DFT results

According to r2SCAN, VMn2Co3As3 [Imm2] (substrate: GaAs(001)) has a strain ε at the optimal simple lattice match with GaAs(001) of 2.6 %.